When gaseous TaEtCl3 (name: trichloro(ethyl)tantalum) is calculated with ωB97X-D3(BJ), the minimum Hirshfeld atomic spin population ρs(Cl) is 0.04 and the highest Cl Hirshfeld spin population is 0.06.